reaction Ru(cyclo[CH2CHCHCHCHCH])(PhEt)* → Ru(PhEt)* + cyclo[CH2CHCHCHCHCH]* on Ru(10-11), PhEt: ethylbenzene / rev-vdW-DF2 (remark: this method puts whole depositions too far uphill; an adsorbate's ring lies on the surface, and has nearly left its metal) / surface reaction energy ΔE, each adsorbate in its own cell -0.15 eV
ScAl in Pm-3m, No. 221, freestanding 1.07 nm (111) film, 11 atomic layers, both faces Al-terminated, 300 K, current along [1-21] / RPBE on rescaled r2SCAN geometries (remark: not checked against measurements) / G_ball/W 4.79 G₀/nm / ballistic conductance per unit area 0.343 ×10¹⁵ S/m² / ballistic conductance per area normalized to the bulk value 0.893 / ratio of electrical conductivity to that of the bulk for a common constant relaxation time 0.522
Al_Ru at the Σ5 (210)[001] STGB of CsCl-type RuAl, substituting on the most compressed Ru site, one antisite atom per 1.19 nm² / r2SCAN meta-GGA (remark: not checked against measurements) / segregation energy relative to a substitutional site in bulk RuAl (negative = favorable segregation) 0.58 eV
H adsorbed on the Rh(211) surface with 1.7 preadsorbed EtCp ligands per nm², 1.78 nm² cell / rev-vdW-DF2 (remark: this method missed its lab check on clean surfaces; the clean surface's cell may differ in width) / adsorption energy relative to that on the clean surface (positive = destabilized) 0.06 eV
reactant complex of the gas-phase protolysis WOF₄ + (CH₃)₂NNH₂ → WO(CH₃N(CH₃)NH)F₃ + HF, singlet / ωB97X-D3(BJ) / tungsten–fluorine distance for the bond that the reaction cleaves 1.87 Å / W-F Mayer bond order (bond broken by the reaction) 0.94 / hydrogen–nitrogen distance for the bond that the reaction cleaves 1.01 Å / H-N Mayer bond order (bond broken by the reaction) 0.98 / W-N bond distance (bond that forms during the reaction) 2.48 Å / Mayer bond order (MBO) of the W–N bond created during the reaction 0.28
an O vacancy with added H near the interface of Al2O3 on As-terminated In0.5Ga0.5As(001), 5.2 Å into the amorphous Al2O3 from interface 1, the upper As-terminated (001) face of In0.5Ga0.5As against Al2O3 / HSE06 hybrid DFT (remark: one site in one model) / total spin magnetization in charge state +1 0.00 Bohr magnetons / shortest bond length of the H atom, to Al, charge state +1 1.698 Å / IAO atomic charge of H for the defect in charge state +1 -0.26 e
Cl-doped amorphous Ga-Zn-O (one Cl_O, Ga:Zn = 5:1) / DD-PBE0 (remark: a learned potential made the glass; not checked against measurements; the sites that gave a value needn't be typical) / width (standard deviation) of the distribution over sites of V_O filling energies (from half a molecule of Cl₂, charge going from +2 to +1, EF = E_CBM) 0.76 eV
OH-terminated amorphous SiO₂ (4.1 OH nm⁻²), band of the umbrella of CH3 bonded to C (one mode per cell) at the reacting site after the step O-H* + O-Si(nPr)Cl2* → (O)2Si(nPr)Cl* + HCl (earlier: Si(nPr)Cl3 binds at O-H and loses Cl as HCl), 1.5 nm² cell / DFT (PBEsol) (remark: not checked against measurements; one small patch, and a learned potential made the glass; the product may have lower forms; rough, from few k-points) / absolute IR intensity A per cell (E ∥ surface, both directions summed) 0.1 km/mol
Si–Si oxidation by HO₂⁻(aq) in silicon modeled as the SiHF₂-SiH₃ cluster, 3 further explicit waters, etchant at 1 mol/L, a second alternative to the lowest path found, multistep oxidation / ωB97M-V/SMD//B3LYP-D4 (remark: this method missed its lab check; rough, as a constrained structure stands in for a saddle) / Gibbs free energy of activation ΔG‡ at 25 °C for the greatest climb from the reactants or any previously reached minimum 36.3 kJ/mol
a free-standing (100) film of 6 cation layers cut from polar orthorhombic (Pca21) HfO2, polar axis c, 1×2 cell, bare, doped with 2 Sm for Hf and 1 O vacancy per 51 Å² cell, dopants in the second cation layer / LDA on r2SCAN+rVV10 geometries (remark: the same calculation in r2SCAN+rVV10 missed its lab check; the doped film is only metastable with the dopants in the middle; includes a rearrangement of a face with the dopants in the middle) / E_seg relative to the middle of the film (negative means favorable) -0.339 eV per Sm
bare GaN(10-10), surface Ga atom (bonded to 3 N, and to O of the adsorbate; level with the adsorbate-free surface's top heavy atom; one of 2 alike) beside reacted HCOOH (split into CHO2 (on Ga) and H (on N)), coverage 1.01 per nm² / PBEsol ΔSCF on r2SCAN+rVV10 geometries (remark: its lab check passed, but had no case like this; other products may be lower) / Ga 2p3/2 chemical shift referenced to the substrate's own Ga 2p3/2 line 0.24 eV
a bilayer of GaSe-type GaInSe2 (Se-Ga-In-Se from the bottom) on SnSe2 in AbC AccA stacking, sites lettered from the bottom, anions in capitals, strained to a common lattice / rev-vdW-DF2 (remark: not checked against measurements) / Δφ (electrostatic potential in vacuum, above minus below) -92.5 mV / interlayer shear frequency ωS in the rigid-layer model 14.1 cm^-1 / layer-breathing mode (LBM) frequency for rigid layers 25.7 cm^-1
Co_4 on clean rutile TiO₂(110), unreacted with the surface / HSE06+D3(BJ)//r2SCAN+rVV10 (remark: the same calculation in r2SCAN+rVV10 missed its lab check; another search's cluster is lower in this method; the program warned about an electronic state; depends on the slab's thickness) / E_upright/heaped − E_flat 0.34 eV
a-InZnO (In:Zn = 1:2), Zn atom (bonded to 5 O at 1.98 to 2.21 Å), defect-free, quenched sample 6 / r2SCAN meta-GGA (remark: such values missed their lab check; a learned potential made the glass) / C_Q (e²qQ/h) of ⁶⁷Zn 12.3 MHz / η (EFG) 0.78
aqueous cleavage of the Ge-Ge bond of Ge(OH)-Ge at a corner of a ten-atom cage cut from germanium and capped with H, as on a (111) face (a cluster model of germanium) by F⁻, 3 further explicit waters, etchant at 1 mol/L, direct path with no adduct / ωB97M-V/C-PCM//B3LYP-D4 (remark: this method missed its lab check; the change with temperature is unreliable; ωB97M-V's barriers for Ge and SiGe are far above those from measured etch rates) / lg(k/s⁻¹) per bond from Eyring theory at 80 °C and c(etchant) = 1 mol/L -8.4
monoclinic hafnium dioxide, Nb(Hf), charge 0, spin 1/2, about C1 symmetry, nucleus: O with 1 Nb at 2.04 Å and 2 Hf at 2.04 to 2.14 Å, 2.04 Å from the atom with the most spin / DD-PBE0 on HSE06 geometries / a_iso(¹⁷O) 2.39 MHz / axial component of the ¹⁷O hyperfine tensor, (A∥ − A_iso)/2 -3.97 MHz / nuclear quadrupole coupling constant of ¹⁷O -1.46 MHz / local spin population from Voronoi analysis 0.033 electrons